First-principles data

- Si vacancy on Si-terminated A15 Mo3Si(110), ideal surface with the energetically preferred termination: RPBE (remark: not checked against measurements; uses lower magnetic states in which it wasn't relaxed) effective formation energy at 300 °C relative to the stoichiometric bulk crystal 1.65 eV
- Al adatom on Al3Hf(112) (D022 structure, Al-terminated), surface atoms repositioned to the most stable arrangement identified in the cell of the ideal termination: RPBE (remark: not checked against measurements; uses lower magnetic states in which it wasn't relaxed) effective formation energy at 300 °C relative to the stoichiometric bulk crystal 0.45 eV
- the Sc adatom on Al/Sc-terminated C15 Al2Sc(110), ideal cut, lowest-energy termination: RPBE (remark: not checked against measurements; its lowest form is Sc on Al's site plus Al adatom; uses lower magnetic states in which it wasn't relaxed; this ideal face wouldn't be stable in equilibrium) effective formation energy at 300 °C relative to the stoichiometric bulk crystal 0.53 eV
- Mo3Al (Pm-3n, cubic), point defect Al_{i}: DFT (PBEsol) (remark: not checked against measurements) effective E_f of the defect in stoichiometric material at 300 °C 7.08 eV
- cobalt monosilicide (P213, cubic), V_Co–V_Si complex: r2SCAN meta-GGA (remark: this method missed its lab check on diffusion in compounds; uses lower magnetic states in which it wasn't relaxed) effective E_f of the defect in stoichiometric material at 300 °C 2.40 eV
- the La adatom on Si-terminated ThSi2-type LaSi2(101), ideal cut: RPBE (remark: not checked against measurements; its lowest form is Si vacancy plus Si adatom plus La adatom; a lower form of the defect may exist; another, rearranged cut of this plane is lower; this ideal face wouldn't be stable in equilibrium) effective formation energy at 300 °C relative to the stoichiometric bulk crystal -0.17 eV
- W vacancy on Si-terminated W5Si3-type W5Si3(110), surface atoms repositioned to the most stable arrangement identified in the cell of the ideal termination: RPBE (remark: not checked against measurements) effective formation energy at 300 °C relative to the stoichiometric bulk crystal 1.49 eV
- silicon vacancy on the silicon-terminated (210) face of RuSi in the CsCl structure, ideal surface with the energetically preferred termination: r2SCAN meta-GGA (remark: not checked against measurements; this ideal face wouldn't be stable in equilibrium) effective formation energy at 300 °C relative to the stoichiometric bulk crystal 0.36 eV
- atomic Ni adsorbed on the Si-terminated (101) facet of NiSi (structure type MnP), surface atoms repositioned to the most stable arrangement identified in the cell of the ideal termination: RPBE (remark: not checked against measurements; may depend on the cell's size; this form of the face wouldn't be stable in equilibrium) effective formation energy at 300 °C relative to the stoichiometric bulk crystal 0.11 eV
- rhodium aluminide (Pm-3m, cubic), point defect Va_{Rh}: r2SCAN meta-GGA (remark: this method missed its lab check on diffusion in compounds) effective E_f of the defect in stoichiometric material at 300 °C 0.84 eV
- NiAl (Pm-3m), interstitial Al: RPBE (remark: not checked against measurements; its lowest form is Al on Ni's site plus Ni interstitial) effective E_f of the defect in stoichiometric material at 300 °C 5.00 eV, E_bind (Al on Ni's site and Ni interstitial, positive if bound) 0.57 eV
- Si adatom on Si-terminated fluorite CoSi2(111), ideal surface with the energetically preferred termination: r2SCAN meta-GGA (remark: not checked against measurements; its lowest form is Si on Co's site plus Co adatom; this ideal face wouldn't be stable in equilibrium) effective formation energy at 300 °C relative to the stoichiometric bulk crystal -0.60 eV
- titanium disilicide (Fddd, orthorhombic), point defect Va_{Ti}, a < b < c axis setting: RPBE (remark: the same calculation in r2SCAN missed its lab check on diffusion in compounds) effective E_f of the defect in stoichiometric material at 300 °C 2.31 eV
- missing zirconium atom on the L12 Al3Zr(100) surface terminated by a mixed aluminum–zirconium layer, ideal surface with the energetically preferred termination: r2SCAN meta-GGA (remark: not checked against measurements; may include the magnetism of the slab's underside; uses lower magnetic states in which it wasn't relaxed) effective formation energy at 300 °C relative to the stoichiometric bulk crystal 0.63 eV
- vacant Hf site on the Hf/Si-terminated (101) facet of Hf2Si (structure type CuAl2), ideal surface with the energetically preferred termination: r2SCAN meta-GGA (remark: not checked against measurements; may include the magnetism of the slab's underside; uses lower magnetic states in which it wasn't relaxed; this ideal face wouldn't be stable in equilibrium) effective formation energy at 300 °C relative to the stoichiometric bulk crystal 0.53 eV
- palladium monosilicide (Pnma, orthorhombic), point defect Va_{Si}: RPBE (remark: the same calculation in r2SCAN missed its lab check on diffusion in compounds) effective E_f of the defect in stoichiometric material at 300 °C 0.74 eV
- vanadium trialuminide (I4/mmm, tetragonal), point defect Al_{i}, Al3Ti-type structure: RPBE (remark: not checked against measurements) effective E_f of the defect in stoichiometric material at 300 °C 4.70 eV
- ZrSi2 (Cmcm), Zr vacancy: r2SCAN meta-GGA (remark: this method missed its lab check on diffusion in compounds) effective E_f of the defect in stoichiometric material at 300 °C 1.10 eV
- the Si vacancy on Si-terminated B20 RhSi(110), ideal cut, lowest-energy termination: RPBE (remark: not checked against measurements) effective formation energy at 300 °C relative to the stoichiometric bulk crystal 0.54 eV
- Al2La (Fd-3m, cubic), point defect Al_{i}: r2SCAN meta-GGA (remark: not checked against measurements) effective E_f of the defect in stoichiometric material at 300 °C 2.86 eV
- surface Al vacancy on C2/m CuAl(20-1) with Al/Cu termination, top atoms rearranged to the lowest-energy geometry found in the as-cut cell, unit cell with β = 125°: RPBE (remark: not checked against measurements; its lowest form is Cu vacancy plus Cu on Al's site; this form of the face wouldn't be stable in equilibrium) effective formation energy at 300 °C relative to the stoichiometric bulk crystal 0.33 eV
- ScAl (Pm-3m, cubic), V_Sc–V_Al complex: DFT (PBEsol) (remark: the same calculation in r2SCAN missed its lab check on diffusion in compounds) effective E_f of the defect in stoichiometric material at 300 °C 1.91 eV
- the Ta adatom on Si-terminated CuAl2-type Ta2Si(211), top atoms shifted to the lowest form found in the cut's own cell: r2SCAN meta-GGA (remark: not checked against measurements; may include the magnetism of the slab's underside; uses lower magnetic states in which it wasn't relaxed; this form of the face wouldn't be stable in equilibrium) effective formation energy at 300 °C relative to the stoichiometric bulk crystal 0.76 eV
- atomic Al adsorbed on the Y-terminated (100) surface of Al2Y (Strukturbericht C15), ideal surface with the energetically preferred termination: RPBE (remark: not checked against measurements; this ideal face wouldn't be stable in equilibrium) effective formation energy at 300 °C relative to the stoichiometric bulk crystal 0.16 eV